Computed values

TiHf2NbSe8 in Cmm2 / rSCAN (remark: doubtful: it includes the strain energy of another functional's geometry) / heat of formation -1.16 eV atom⁻¹
CoPt3Ge4 in Pm / GGA-PBE / heat of formation -0.41 eV atom⁻¹
WP in P-6m2 / r²SCAN (remark: doubtful: it includes the strain energy of another functional's geometry) / heat of formation -0.43 eV atom⁻¹
yttrium titanium silicide YTiSi in P4/nmm / SevenNet-0 (machine-learned potential) / heat of formation -0.70 eV atom⁻¹
CuPdNiZn intermetallic in F-43m / PW91 / heat of formation -0.24 eV atom⁻¹
titanium trialuminide in C2/m / r²SCAN / heat of formation -0.17 eV atom⁻¹ [experiment: TiAl3 (I4/mmm): formation enthalpy = -34 kcal/mol]
AgInBi2 intermetallic in Immm / GGA-PBE / heat of formation 0.10 eV atom⁻¹
Mn6Ga2CN in P4/mmm / GGA-PBE / heat of formation -0.24 eV atom⁻¹
hafnium pentatelluride in Cmcm / PET-MAD-S 1.6 (machine-learned potential) (remark: doubtful: it includes the strain energy of another functional's geometry) / heat of formation -0.51 eV atom⁻¹
HgGeN2 in P3m1 / GGA-PBE / heat of formation 0.50 eV atom⁻¹
lanthanum gallium aluminum oxide La2GaAlO6 in P4/mmm / PBEsol+D3 (remark: doubtful: it includes the strain energy of another functional's geometry) / heat of formation -3.20 eV atom⁻¹
Ti3WNi2Al6 in P2/m / PET-OMat-S (machine-learned potential) / heat of formation -0.39 eV atom⁻¹
CuCoS2 in P-6m2 / MACE-MPA-0 (machine-learned potential) / heat of formation -0.12 eV atom⁻¹
NbP in Fm-3m / MACE-MPA-0 (machine-learned potential) / heat of formation -0.59 eV atom⁻¹
lanthanum gallium aluminum sulfide La2GaAlS6 in C2/m / LDA / heat of formation -1.56 eV atom⁻¹
Cr3Pt intermetallic in P6_3/mmc / PET-OMat-S (machine-learned potential) / heat of formation -0.01 eV atom⁻¹